Computed values

Task: estimate the r²SCAN result for YVPd6 [P4/mmm].
Answer: shortest Pd–Pd distance 2.72 angstrom, minimum V–Pd interatomic distance 2.72 angstrom and minimum Y–Pd interatomic distance 2.82 angstrom

Q: What does r²SCAN give for Y3Mg2Au3 [P63/mcm]?
A: The shortest Mg–Mg distance is 2.89 angstrom and the minimum Y–Au interatomic distance is 2.93 angstrom.

Q: What does r²SCAN give for K2Hg(BrO3)2(NO3)2 [Pnnm]?
A: The minimum N–O interatomic distance is 1.24 angstrom, the minimum Br–O interatomic distance is 1.64 angstrom, the minimum Hg–O interatomic distance is 2.42 angstrom and the minimum K–O interatomic distance is 2.75 angstrom.

Q: What does r2SCAN+rVV10 give for SbP2 [C2/m]?
A: The shortest P–P distance is 2.21 angstrom and the minimum Sb–P interatomic distance is 2.62 angstrom.

Task: estimate the r2SCAN+rVV10 result for C17H16ClNO2 [P-1].
Answer: minimum C–H interatomic distance 1.08 angstrom, minimum C–O interatomic distance 1.23 angstrom, minimum C–N interatomic distance 1.27 angstrom, shortest C–C distance 1.38 angstrom and minimum C–Cl interatomic distance 1.74 angstrom

Task: estimate the r²SCAN result for ZrAgZn [P63/mmc].
Answer: minimum Ag–Zn interatomic distance 2.67 angstrom and shortest Zr–Zr distance 2.86 angstrom

Task: estimate the r²SCAN result for Zr2PdPtCu2Al2 [P-4m2].
Answer: minimum Cu–Al interatomic distance 2.74 angstrom, minimum Pd–Al interatomic distance 2.74 angstrom, minimum Zr–Cu interatomic distance 2.74 angstrom, minimum Zr–Pd interatomic distance 2.74 angstrom and minimum Zr–Pt interatomic distance 2.74 angstrom

Q: What does r²SCAN give for Sc3Ag2Al2 [Cmmm]?
A: The shortest Al–Al distance is 2.56 angstrom, the minimum Ag–Al interatomic distance is 2.74 angstrom, the minimum Sc–Al interatomic distance is 2.89 angstrom and the minimum Sc–Ag interatomic distance is 3.06 angstrom.

Q: What does r²SCAN give for Sc6As2P3Se [C2/m]?
A: The minimum Sc–P interatomic distance is 2.63 angstrom, the minimum Sc–As interatomic distance is 2.72 angstrom and the minimum Sc–Se interatomic distance is 2.77 angstrom.

Q: What does r²SCAN give for MgNi6In8 [R-3]?
A: The minimum Ni–In interatomic distance is 2.59 angstrom and the minimum Mg–Ni interatomic distance is 2.65 angstrom.

Task: estimate the r²SCAN result for Sc5ZrCo4 [P4/mmm].
Answer: minimum Sc–Co interatomic distance 2.68 angstrom and shortest Zr–Zr distance 3.16 angstrom

Q: What does r2SCAN+rVV10 give for Cs3Pa2Se5F2 [I4/mmm]?
A: The minimum Pa–F interatomic distance is 2.15 angstrom, the minimum Pa–Se interatomic distance is 2.76 angstrom, the minimum Cs–F interatomic distance is 2.93 angstrom and the minimum Cs–Se interatomic distance is 3.57 angstrom.

Q: What does r2SCAN+U give for Ca2CoWO6 [C2/m]?
A: The minimum W–O interatomic distance is 1.92 angstrom, the minimum Co–O interatomic distance is 2.06 angstrom and the minimum Ca–O interatomic distance is 2.31 angstrom.

Q: What does r²SCAN give for Y2PdZn3 [Pmm2]?
A: The shortest Zn–Zn distance is 2.49 angstrom, the minimum Pd–Zn interatomic distance is 2.58 angstrom, the minimum Y–Zn interatomic distance is 3.04 angstrom and the minimum Y–Pd interatomic distance is 3.05 angstrom.

Task: estimate the r2SCAN+rVV10 result for C44H32O2P2 [C2].
Answer: minimum C–H interatomic distance 1.08 angstrom, minimum C–O interatomic distance 1.36 angstrom, shortest C–C distance 1.37 angstrom and minimum P–O interatomic distance 1.66 angstrom

Task: estimate the r²SCAN result for NiAu2Sn4 [C2/m].
Answer: minimum Ni–Sn interatomic distance 2.61 angstrom and minimum Au–Sn interatomic distance 2.77 angstrom

Q: What does r²SCAN give for La4InSnO [Cmcm]?
A: The minimum La–O interatomic distance is 2.47 angstrom, the minimum La–In interatomic distance is 3.20 angstrom and the minimum La–Sn interatomic distance is 3.38 angstrom.

Q: What does r2SCAN+U give for Na3PuBr6 [R3]?
A: The minimum Pu–Br interatomic distance is 2.88 angstrom and the minimum Na–Br interatomic distance is 2.93 angstrom.

Task: estimate the r2SCAN+rVV10 result for K3BiPu2Se6 [C2/m].
Answer: minimum Pu–Se interatomic distance 2.94 angstrom, minimum Bi–Se interatomic distance 2.96 angstrom and minimum K–Se interatomic distance 3.28 angstrom

Task: estimate the r²SCAN result for Ag2CdZnF8 [P-1].
Answer: minimum Zn–F interatomic distance 1.97 angstrom, minimum Ag–F interatomic distance 2.08 angstrom and minimum Cd–F interatomic distance 2.17 angstrom

Q: What does r²SCAN give for MgRuB [Cmcm]?
A: The minimum Ru–B interatomic distance is 2.12 angstrom and the minimum Mg–B interatomic distance is 2.46 angstrom.

Q: What does r²SCAN give for AgAuAl [I4mm]?
A: The minimum Au–Al interatomic distance is 2.68 angstrom and the minimum Ag–Al interatomic distance is 2.78 angstrom.

Q: What does r²SCAN give for La2MgRh4P3 [P-4m2]?
A: The minimum Rh–P interatomic distance is 2.34 angstrom, the minimum Mg–Rh interatomic distance is 2.56 angstrom and the minimum La–Rh interatomic distance is 3.09 angstrom.

Q: What does r²SCAN give for Tl2Se3O7 [P-1]?
A: The minimum Se–O interatomic distance is 1.64 angstrom and the minimum Tl–O interatomic distance is 2.56 angstrom.